DFT results

Calculations on an unsupported (111) nanosheet comprising 10 cationic layers of orthorhombic Pca21-HfO2 (polar along c, both faces bare) with one-shot HSE06 on r²SCAN+rVV10 orbitals and geometries (remark: not checked against measurements; the k-mesh can miss a band edge) yield an ionization energy at the positive polar face of 3.33 eV, an E_vac − E_VBM at the negative polar surface of 7.99 eV, an electron affinity E_vac − E_C on the side with positive bound polarization charge of 1.77 eV, an E_vac − E_CBM at the negative polar face of 6.43 eV and a calculated E_gap (counting any surface states) of 1.6 eV.
With r²SCAN+rVV10, we obtain for an unsupported (211) nanosheet comprising 5 cationic layers of antipolar Pbca-Hf0.5Zr0.5O2 (orientation given for a 10.0 Å × 5.2 Å × 5.1 Å cell, alternating hafnium and zirconium planes, biaxial strain ε = +1.5%, bare surfaces) (remark: not checked against measurements; it may have no barrier to the lower form; only metastable; the k-mesh can miss a band edge) an IP (surface with the higher vacuum level) of 6.99 eV, an ionization energy (IE) on the side with the lower vacuum energy of 6.95 eV, an electron affinity (E_vac − E_C), higher-E_vac face of 2.93 eV, a χ (surface with lower E_vac) of 2.88 eV and a calculated E_gap (counting any surface states) of 4.1 eV.
With one-shot HSE06 on r²SCAN+rVV10 orbitals and geometries, we obtain for an isolated slab with 6 metal-atom layers built from bulk P21/c Hf0.5Zr0.5O2 in the (001) orientation (Hf and Zr in alternate planes, 2×1 cell, bare, doped with 1 Y for Hf and 1 interstitial H per 53 Å² cell, dopants in the middle layers) (remark: not checked against measurements; the k-mesh can miss a band edge) an ionization energy of the face with the higher pre-doping vacuum level of 8.29 eV, an IE at the face with the lower vacuum level in the undoped film of 8.10 eV, an EA on the side with the higher vacuum level before dopant incorporation of 3.09 eV, a χ, face with the lower vacuum level pre-doping of 2.90 eV and a calculated E_gap (counting any surface states) of 5.2 eV.
With one-shot HSE06 on r²SCAN+rVV10 orbitals and geometries, we obtain for an unsupported (010) nanosheet comprising 6 cationic layers of orthorhombic Pca21-HfO2 (c-axis polarization, clean 2×1 cell, 2 substitutional La on Hf and 1 O vacancy per 53 Å² cell, dopants at mid-thickness) (remark: not checked against measurements; includes the doped film's leaving its phase; the k-mesh can miss a band edge) an ionization energy of the face with the higher pre-doping vacuum level of 7.24 eV, an IE at the face with the lower vacuum level in the undoped film of 8.94 eV, an EA on the side with the higher vacuum level before dopant incorporation of 3.22 eV, a χ, face with the lower vacuum level pre-doping of 4.92 eV and a calculated E_gap (counting any surface states) of 4.0 eV.